Computed values

[r²SCAN] HfTaC2 (space group R-3m, rhombohedral): volume per atom = 11.7 Å³ per atom